GGA-PBE gives AlVAg<sub>2</sub>O<sub>4</sub> in P-3m1 a lattice parameter a of 2.937 Å and a unit-cell edge length c of 12.69 Å. GGA-PBE gives pyrite-type PdAs<sub>2</sub> a lattice parameter a of 6.074 Å. Experiment gives it a = 5.98 Å (pyrite). PBE+D3(BJ) predicts that TiSnS4 in P2/m has a lattice parameter a of 5.569 Å, a cell length b of 3.522 Å, a unit-cell edge length c of 6.239 Å, a D<sub>calc</sub> of 4.002 g/cm^3, an average nearest-neighbour interatomic distance of 2.467 Å and a ∠(a, c) of the conventional cell of 91.23 deg. GGA-PBE predicts that a Mg atom occupying a Li lattice site (MgLi) in Nb<sub>2</sub>LiNaO<sub>6</sub> in R3 (sublattice concentration 1/4) has a lattice parameter a of 5.390 Å, a unit-cell edge length c of 14.00 Å, an average of the 6 shortest interatomic distances from the doping site of 2.172 Å and a volume change per atom of -0.550 %. GGA-PBEsol predicts that a Ta atom occupying a Zr lattice site (TaZr) in Zr<sub>2</sub>HfN<sub>3</sub> in P-3m1 (x_Ta = 12.5%) has a lattice parameter a of 3.190 Å, a unit-cell edge length c of 7.842 Å, an average of the 6 shortest interatomic distances from the doping site of 2.231 Å and a volume change per atom of -1.100 %. GGA-PBE gives AlScY<sub>2</sub>N<sub>4</sub> in Cm a lattice parameter a of 5.682 Å, a cell length b of 3.281 Å, a unit-cell edge length c of 10.77 Å, a D<sub>calc</sub> of 5.137 g/cm^3, an average nearest-neighbour interatomic distance of 2.289 Å and a mean nearest-neighbour (NN) distance of aluminum for a coordination number of 6 of 2.201 Å. GGA-PBE gives NiCoGeSi in Pmc2<sub>1</sub> a lattice parameter a of 3.264 Å, a cell length b of 5.907 Å, a unit-cell edge length c of 5.286 Å, a D<sub>calc</sub> of 7.115 g/cm^3, an average nearest-neighbour interatomic distance of 2.308 Å and a minimum interatomic distance of 2.293 Å. GGA-PBE predicts that Si3C2 in R-3m has a lattice parameter a of 3.166 Å and a unit-cell edge length c of 41.17 Å.